{"compound": "trigonal TaNbMoP3", "space_group": "#156", "system": "point defect W_Ta, on 1 of 4 sublattice sites", "method": "HSE06 hybrid DFT", "remark": "doubtful: it includes the strain energy of another functional's geometry", "energy of substitution [eV]": 1.15}
{"compound": "monoclinic Sc4CuTe", "space_group": "#11", "system": "point defect Se_Te, on 1 of 4 sublattice sites", "method": "DFT (PBEsol)", "energy of substitution [eV]": -0.58}
{"compound": "orthorhombic CaTi2O4", "space_group": "#63", "system": "point defect Re_Ti, on 1 of 12 sublattice sites", "method": "r2SCAN+D3(BJ)+SOC", "energy of substitution [eV]": 5.54}
{"compound": "tetragonal Ta2VRh", "space_group": "#131", "system": "point defect Ti_Ta, on 1 of 16 sublattice sites", "method": "HSE06 hybrid DFT", "energy of substitution [eV]": -0.41}
{"compound": "hexagonal CrSi2", "system": "point defect Zn_Si, on 1 of 18 sublattice sites", "method": "BEEF-vdW", "remark": "doubtful", "energy of substitution [eV]": 1.05}
{"compound": "H-phase Ti2AlC", "system": "point defect Zn_Ti, on 1 of 16 sublattice sites", "method": "HSE06 hybrid DFT", "energy of substitution [eV]": 3.46}
{"compound": "2H delafossite CuAlO2", "system": "point defect Li_Cu, on 1 of 8 sublattice sites", "method": "DFT (PBEsol)", "energy of substitution [eV]": -1.87}
{"compound": "hexagonal ZrPdAs", "space_group": "#194", "system": "point defect Hf_Zr (site 1 of 2), on 1 of 16 sublattice sites", "method": "r2SCAN meta-GGA", "energy of substitution [eV]": 0.55}
{"compound": "rhombohedral Ba2SrTeO6", "space_group": "#148", "system": "point defect Na_Ba, on 1 of 8 sublattice sites", "method": "MACE-MPA-0+D3(BJ) (machine-learned potential)", "energy of substitution [eV]": 3.84}
{"compound": "ZrTiPt2Si2", "space_group": "P-4m2", "system": "Ge substituting for Si (site 2 of 2), 1 in 8", "method": "BEEF-vdW", "energy of substitution [eV]": 0.06}
{"compound": "Cr6AlP", "space_group": "Pm-3", "system": "Cl substituting for P, 1 in 4", "method": "MS-PBEl", "energy of substitution [eV]": 5.52}
{"compound": "rhombohedral Na2LiTlCl6", "space_group": "#146", "system": "point defect Ag_Na (site 1 of 2), on 1 of 6 sublattice sites", "method": "SevenNet-0 (machine-learned potential)", "energy of substitution [eV]": 2.64}
{"compound": "2H-NbS2", "space_group": "P63/mmc", "system": "Si substituting for S, 1 in 16", "method": "DFT-LDA", "remark": "doubtful: it includes the strain energy of another functional's geometry", "energy of substitution [eV]": 1.80}
{"compound": "trigonal Pd2InS3", "space_group": "#164", "system": "point defect Pb_In, on 1 of 6 sublattice sites", "method": "r2SCAN meta-GGA", "energy of substitution [eV]": 0.36}
{"compound": "Ta3Zn2N", "space_group": "P4132", "system": "C substituting for N, 1 in 4", "method": "r2SCAN meta-GGA", "energy of substitution [eV]": 1.36}
{"compound": "melilite-type Ba2CuGe2O7", "system": "point defect P_O (next to 2 Ge), on 1 of 28 sublattice sites", "method": "r2SCAN+rVV10", "energy of substitution [eV]": 5.74}